Computed values

Formula & Space group & System & Functional & Remark & Result \\
\hline
normal Si-N bond near the interface of a nitrided SiO$_2$ layer on the polar faces of 4H-SiC & - & 0.3 Å into the amorphous SiO2 from interface 1, the Si face, (0001), of 4H-SiC against nitrided SiO2, total charge 0, reaction: among the atoms of Si-N + HCl, a step that breaks Si-C and Cl-H and forms Si-Cl, Si-C and N-H & HSE & one path at one site in one model; not checked against measurements & energy of the final state relative to the neutral site alone and HCl in the gas 0.58 eV \\
an N vacancy with added F near the interface of Si3N4 on the polar faces of Al0.25Ga0.75N & - & 3.9 Å into the Al0.25Ga0.75N from interface 1, the metal face, (0001), of Al0.25Ga0.75N against Si3N4 & TASK & one site in one model; shallow levels aren't counted & stable charge with the Fermi level at the VBM of Al0.25Ga0.75N 2 e; stable charge with the Fermi level at the CBM of Al0.25Ga0.75N 0.00 e \\
W atom dissolved interstitially in amorphous GeSe & - & q = +2, midgap Fermi level, mean over the most stable site in each supercell & DD-PBE0 on r2SCAN geometries & not checked against measurements; a learned potential made the glass; charge or spin leaves the guest in some cells; an electronic state is unsure & solution energy (against a free W atom) -6.49 eV \\
α-cristobalite SiO$_2$(101) slab with 4.9 single Si–OH groups per square nanometer of surface & - & reaction O-Ta(NMe2)4* + H2 → O-TaH(NMe2)3* + HNMe2 (co-reactant's ligand exchange; following O-H* + Ta(NMe2)5 → O-Ta(NMe2)4* + HNMe2; the grafted Ta is bonded to one O of the surface), lateral cell size 1.63 nm² & HSE06-D3(BJ)//r2SCAN+rVV10 & r2SCAN+rVV10 missed its lab check on barriers & activation barrier (from the adsorbed state) 0.94 eV; transition-state energy (relative to the separated reactants) 0.87 eV; reverse barrier (from the adsorbed products) 1.12 eV; overall barrier (largest rise from any state to a later one, desorption included) 0.94 eV \\
gaseous Fe(CO)3(thf)⁺ & - & quartet, cation of: tricarbonyl(tetrahydrofuran)iron & ωB97X-D3(BJ) & a ground state's spin is unsure & Hirshfeld charge on the Fe atom 0.18 e; Hirshfeld charge on each carbonyl ligand 0.16 e; Hirshfeld charge on the tetrahydrofuran ligand 0.34 e; Hirshfeld spin population on the Fe atom 2.79; Hirshfeld spin population on each carbonyl ligand 0.04; Hirshfeld spin population on the tetrahydrofuran ligand 0.07 \\
m-zirconia & - & strontium substituting for zirconium (SrZr), spin magnetic moments of 2 and 1 μB in charge states +2 and +1, respectively, metastable in charge state +1 & r²SCAN & the same atoms are lower as another defect; one charge would lose its carrier to a band; the host also self-traps holes; such energies were too low in their lab check & vertical photoionization energy (hole release from charge +2) 0.36 eV \\
CHOH on Cp-precovered Ru(0001) (1.3 Cp/nm²) & - & lateral cell area: 1.59 nm² & rev-vdW-DF2 & this method missed its lab check on clean surfaces; an adsorbed state may be short-lived; the clean surface's cell may differ in width & change in adsorption energy from the clean surface (positive if weaker) 0.01 eV \\
SiH3(NMe2) adsorbed on fluorinated bixbyite In2O3(111), with 10.1 F per nm² & - & coverage 0.56 per nm², intact & r2SCAN+rVV10 & one of several forms of this termination & shortest bond from adsorbate N to surface In 2.34 Å; largest change in Si-N bond length on adsorption 0.094 Å; largest change in C-N bond length on adsorption 0.044 Å; largest change in Si-H bond length on adsorption -0.012 Å \\
homogeneous gas-phase protolytic reaction between SnCl$_4$ and HBr producing SnBrCl$_3$ and HCl & - & - & PBE0-D3(BJ)//ωB97X-D3(BJ) & the same calculation in ωB97M-V missed its lab check on activation energies & activation enthalpy at 298 K (from separated reactants, singlet path) 52.5 kJ/mol \\
elementary step Ni(CH$_2$CHCH$_2$)$_2$(ads) → Ni(CH$_2$CHCH$_2$)(CH$_2$CCH$_2$)(ads) + H(ads) on CH$_2$CHCH$_2$-precovered (2.9 nm⁻²) δ-Ni$_2$Si(100) with Ni termination, indexed in the b < a < c setting & - & lateral cell area: 1.05 nm² & rev-vdW-DF2 & this method missed its lab check on clean surfaces' barriers; the layer rearranges into a higher form than its reference, and a lower one may exist & activation barrier from the adsorbed reactant 1.24 eV; energy of the transition state relative to the gas-phase reactant 0.39 eV \\
layered hexagonal phase of AlN containing magnesium at 16.7% and hafnium at 16.7% of the cation sites, constrained to stay flat & - & epitaxially strained to the (0001) plane of the wurtzite phase at 0% biaxial strain, single Al$_{32}$Mg$_8$Hf$_8$N$_{48}$ SQS & HSE06 on r2SCAN+rVV10 geometries & this method missed its lab check & calculated band gap (counting any defect levels) 1.93 eV \\
bare amorphous HfO$_2$ plus 5.0 HBr/nm² & - & recoil ejection of H2O from the surface, whole H$_2$O group kicked along the outward surface normal, 1 O–Hf bond to the surface, group's O atom 3.60 Å below the topmost atom, 1.19 nm² cell, 0 K & r2SCAN+rVV10 on r2SCAN geometries & not checked against measurements; a learned potential made the glass & frozen-atom removal energy (to take neutral H2O far away with every atom frozen) 1.78 eV \\
initially clean Ge(100)-p(2×2) with buckled dimers after adsorption of 3.1 I atoms per nm² & - & A = 1.28 nm² per surface cell & r2SCAN+rVV10 & - & mean Bader charge (added I bonded to 1 Ge) -0.32 e; mean I-Ge bond length (added I bonded to 1 Ge) 2.538 Å \\
amorphous In-Ga-Zn oxide (In:Ga:Zn = 3:2:1) & - & O atom (bonded to 3 In; 3.19 Å from the defect) at interstitial H (charge -1; as H on metal; nearest metals Zn at 1.7 Å, In at 2.0 Å, Ga at 3.0 Å, In at 3.3 Å and Zn at 3.4 Å) & r²SCAN & not checked against measurements; a learned potential made the glass; usually not the lowest form at this charge; includes a lasting rearrangement of the glass; without the cell's charged background, about 0.2 eV higher per unit of positive charge; with the core hole its sign may differ & initial-state O 1s binding-energy shift (relative to its element's mean in the defect-free film) -0.18 eV; initial-state O 1s binding-energy shift (relative to the same atom without the defect) -0.03 eV \\
bare Si$_{0.5}$Ge$_{0.5}$(100) slab with surface dimers buckled in a p(2 × 2) pattern & - & Cl atom (bonded to Al; one of 2 alike) of intact adsorbed AlCl3, adsorbed at a surface density of 0.82 × 10¹⁴ per cm² & r2SCAN on r2SCAN+rVV10 geometries & one random arrangement of the alloy & Bader charge of Cl (ground state) -0.80 e; Bader charge of Cl (with the core hole, counting its charge) 0.02 e; adsorbate's gain of Bader electrons with the core hole (which overstates the charge transfer) 0.28; range of the initial-state Cl 2p3/2 shifts over the like atoms (highest less lowest) 0.28 eV \\
α-alumina & R$\bar{3}$c & gallium-hydrogen pair (Ga$_{\mathrm{Al}}$–H$_{\mathrm{i}}$), spin magnetic moments of 0 and 1 μB in charge states +1 and 0, respectively, metastable in charge state 0 & HSE & one charge is never the lowest (negative U); from an extrapolated curve; such barriers missed their lab check, and real ones can be far lower & classical capture barrier from the configuration-coordinate curves (electron capture at charge +1) 0.06 eV; Marcus capture barrier (electron capture at charge +1) 0.06 eV \\